Simulation summary

Calculations on TiC electrode on a HfO2/SiO2 bilayer (2.1 nm/0.7 nm) with an oxygen plane containing 3 carbon and a contact plane containing 3 hafnium and 1 tantalum with Tsu-Esaki tunnelling with the PBEsol/HSE06 barrier and PBEsol band mass yield a log₁₀ of the gate dielectric leakage of -5.76 A/cm².
Calculations on TiN on 2.6 nm HfO2 and 0.4 nm SiO2, cap plane with 1 Y, oxygen plane with 2 N with Tsu-Esaki tunnelling with the PBEsol/HSE06 barrier and PBEsol band mass yield a log₁₀ of the gate dielectric leakage of -5.15 A/cm².
With Tsu-Esaki tunnelling with the PBEsol/HSE06 barrier and PBEsol band mass, we obtain for HfN on a 2.1 nm/0.5 nm HfO2/SiO2 gate dielectric (3 O-plane N, 4 contact-plane Mo) a log₁₀ of the gate dielectric leakage of -4.02 A/cm².
Calculations on ZrN on a 1.9 nm/0.7 nm HfO2/SiO2 gate dielectric (3 O-plane N, 4 contact-plane Ga) with Tsu-Esaki tunnelling with the PBEsol/HSE06 barrier and PBEsol band mass yield a log₁₀ of the gate dielectric leakage of -7.12 A/cm².
With Tsu-Esaki tunnelling with the PBEsol/HSE06 barrier and PBEsol band mass, we obtain for TaC on a 2.3 nm/0.5 nm HfO2/SiO2 gate dielectric (3 O-plane N, 3 contact-plane Ru) a log₁₀ of the gate dielectric leakage of -4.87 A/cm².